Calculated properties

r2SCAN+U gives Ca1 Mn1 O7 P2 in P-1, triclinic a single-crystal elastic constant C44 of 43.0 GPa, a single-crystal elastic constant C55 of 41.0 GPa, a single-crystal elastic constant C66 of 52.7 GPa, a single-crystal elastic constant C14 of 2.6 GPa, a single-crystal elastic constant C15 of -7.0 GPa and a single-crystal elastic constant C16 of -10.8 GPa.